Calculated properties

r²SCAN gives Se on Si's site in diamond cubic Si (Fd-3m) an unpaired-spin count for q = +2 of 0.0, an unpaired-spin count for q = +1 of 1, an unpaired-spin count for q = 0 of 0.0 and a Se site-projected magnetic moment inside the PAW augmentation sphere, defect charge +1 of 0.05 μ_B.
DLPNO-CCSD(T)/CBS//B3LYP-D4 plus ωB97M-V/SMD solvation with no outer waters and a literature proton hydration energy gives the loss of H⁺ from the neutral complex [Cu(HSO4)(H2O)3] to give [Cu(SO4)(H2O)3]⁻ in water (ligand, in any protonation state: sulfate) (remark: the same calculation in ωB97M-V/SMD missed its lab check; the method's mean absolute error on like measurements is 4.4 log units) a pKa (25 °C) of 2.2.
transition-state theory on HSE06-D3(BJ)//r2SCAN+rVV10 predicts that the reaction N-H* + MoO2Br2 → N-MoO2Br* + HBr at a full inhibitor layer of acetylacetone (enol) (bound by Hacac + NH2* → C5H7O2* + NH3; 3.4 per nm²) on amorphous Si3N4 with 4.3 NH2 and 4.3 NH per nm² (1.16 nm² cell, gas at 10 Pa) (remark: not checked against measurements; a higher saddle may lie on the way; an unconfirmed saddle; its edge-sharing tetrahedra may be unusually reactive; one patch of a glass that a learned potential made; other bonds change too; the slab has a lower form; with estimated vibrations) has a log10 of the reverse rate constant in s⁻¹ at 400 °C of 4.3.
LC-ωPBE-D3(BJ)/SMD//B3LYP-D4 with no outer waters gives the aqueous conversion of [Cu(C3H3O4)(H2O)2] (distorted T-shaped, singlet, ligand bound by 1 carboxyl O, protonated at carboxyl O) to [Cu(C3H3O4)(H2O)] (linear, singlet, ligand bound by 1 carboxyl O, protonated at carboxyl O) (balanced by liquid water; ligand, in any protonation state: malonate) (remark: not checked against measurements) a ΔG°(25 °C) of -7.5 kJ/mol.
HSE gives platinum on the silicon site in alpha-quartz SiO2 (P3221, No. 154) a shortest Pt–O bond length, q = -2 of 2.01 Å, a Δr(Pt) from the lattice site, q = -2 of 0.02 Å, a shortest Pt–O bond length, q = -4 of 2.03 Å and a Δr(Pt) from the lattice site, q = -4 of 1.31 Å.
PBEsol on rescaled r2SCAN geometries gives a freestanding [111]-oriented nanowire, 1.56 nm in diameter, of RuAl (Pm-3m, No. 221) (74 atoms per repeat, as Al37Ru37) (remark: functionals differ widely on its moments) a maximum atomic magnetic moment of 0.00 μ_B.
r²SCAN gives the 9 non-hydroxyl O atoms (those within 4 Å of the defect) at interstitial H (charge +1; as a hydroxyl; nearest metals In at 2.6 Å, In at 2.6 Å, Ga at 2.8 Å, Zn at 3.4 Å and In at 3.5 Å) in amorphous InGaZnO4 of low density (4.75 g/cm³) (remark: not checked against measurements; a learned potential made the glass; without the cell's charged background, about 0.2 eV higher per unit of positive charge) an average initial-state O 1s core-level binding energy shift relative to the same atoms in the defect-free structure of 0.07 eV.
RPBE//rev-vdW-DF2 predicts that bond scission in SiBr3* yielding SiBr2* + Br* on hexagonal MoSi2(10-11) terminated by Si atoms (remark: not checked against measurements; the surface itself rearranges) has a ΔrE for separately adsorbed species of -0.89 eV.
LDA on rescaled PBEsol geometries predicts that the (6 5 -1) free surface of Nb (Im-3m, No. 229) (unreconstructed, vicinal to (110)) (remark: not checked against measurements) has a vacuum work function of 4.55 eV.
r2SCAN+rVV10 gives an inhibitor layer of aniline (bound by aniline + OH* → C6H6N* + H2O) on non-crystalline HfO2 with 6.7 surface OH groups per square nanometer (1.19 nm² cell) (remark: this method missed its lab check on layers' densities and losses; one patch of a glass that a learned potential made) a stepwise reaction energy per added molecule for a coverage increase from 0 to 0.8 molecules/nm² of 0.23 eV, a stepwise reaction energy per added molecule for a coverage increase from 0.8 to 1.7 molecules/nm² of 0.29 eV, a stepwise reaction energy per added molecule for a coverage increase from 1.7 to 2.5 molecules/nm² of 0.33 eV and a stepwise reaction energy per added molecule for a coverage increase from 2.5 to 3.3 molecules/nm² of 0.33 eV.
a mean-field microkinetic model on optB88-vdW//rev-vdW-DF2 (worse than guessing on published processes) gives thermal ALD of TiAl on Al-terminated γ-TiAl(110) from Ti(N(CH3)2)4, then AlH(CH3)2 (doses: 10 Pa for 2 s then 100 Pa for 10 s, with 5 s purges) (remark: this model missed its lab check; the model has no sink for the precursor's carbon, so any that stays limits growth; some by-products' volatility is assumed; saturation is unsure, as dense layers rebuild the surface; no growth of TiAl, with solid AlN favoured; that may be false, as this functional puts deposition too far uphill; the co-reactant alone keeps depositing its own metal; not yet steady) a net growth per cycle of aluminum at a deposition temperature of 300 °C of 0.88 atoms/nm² and a net growth per cycle of titanium at a deposition temperature of 300 °C of 0.051 atoms/nm².
r2SCAN+rVV10 gives an O atom (in HO2; bonded to H and O, and to Zr of the surface) of reacted H2O2 (split into HO2 (on Zr) and H (on O)) on bare monoclinic ZrO2(-111) (coverage 0.75 per nm²) (remark: other products may be lower) a bond length d(O-H) of 0.98 Å, an O–O bond length of 1.48 Å, an O–Zr bond length to the surface of 2.38 Å and a height h above the top non-H atom of the adsorbate-free slab of 1.0 Å.
RPBE predicts that Al at the Σ11 (113)[1-10] symmetric tilt grain boundary of fcc Ir (one solute atom per 0.86 nm²) (remark: only its sign in r2SCAN was checked against measurements) has a solute-induced change in the work of separation per solute atom in the Rice-Wang model, lowest-energy site on either fracture surface (negative = embrittling) of -0.32 eV.
TASK predicts that boron replacing a dangling-bond silicon atom back-bonded to three silicon atoms close to the Si(001)–HfO2 interface (0.6 Å into the Si from interface 1, the upper (001) face of Si against HfO2) (remark: one site in one model; shallow levels aren't counted) has a ground-state charge state in the p-type limit (EF at the Si VBM) of 0.00 e and an equilibrium charge state at EF = EC in Si of -1 e.
r2SCAN on r2SCAN+rVV10 geometries gives a Si atom (in C2H6Si; bonded to 2 C, and to 3 Mo of the surface) of the adsorbed product of the step SiMe3* → SiMe2* + Me* (earlier: SiMe3(NMe2) dissociates at its bond to NMe2) on pristine molybdenum (110) substrate (coverage 0.89 per nm²) (remark: the product may have lower forms) a Bader charge on Si in the ground state of 1.01 e, a q_Bader(Si) with the core hole (hole charge included) of 0.25 e and a screening electrons gained by the adsorbate with the core hole (Bader count, which overstates charge transfer) of 1.16.
r2SCAN on r2SCAN+rVV10 geometries predicts that a surface Al atom (bonded to 5 O, and to N of the adsorbate; 1.9 Å below the adsorbate-free surface's top heavy atom) beside intact adsorbed benzotriazole on amorphous Al2O3 with 7.2 OH per nm² (coverage 0.90 per nm²) (remark: one small patch, and a learned potential made the glass; the surface is metastable, as it has a lower form) has a Bader charge on Al in the ground state of 2.52 e and a q_Bader(Al) with the core hole (hole charge included) of 2.94 e.